Crystal	System	Theory	Remark	Result
α-cristobalite SiO₂(101) with a single-silanol density of 4.9 nm⁻²	reaction O-GaEt2* + N2H4 → O-GaEt(NHNH2)* + C2H6 (co-reactant's ligand exchange; following O-H* + GaEt3 → O-GaEt2* + C2H6; the grafted Ga is bonded to one O and one OH of the surface), simulation cell of area 1.63 nm²	RPBE//r2SCAN+rVV10	not checked against measurements; includes a rearrangement of the surface	energy change on reactant adsorption (adsorbed minus separated) -0.70 eV
2×1-reconstructed Ge(100) with SH and H sharing each dimer and no alternation of the SH side along the row	reaction S-H* + WF6 → S-WF5* + HF (first ligand exchange), surface supercell of 1.28 nm²	rev-vdW-DF2//r2SCAN+rVV10	not checked against measurements	energy of adsorption before reaction, with negative values for bound states -0.24 eV; E_rxn (separated products vs. separated reactants) 0.29 eV; pre-desorption reaction energy, from separated reactants to adsorbed products 0.28 eV; energy cost of desorbing the gaseous product from the surface 0.01 eV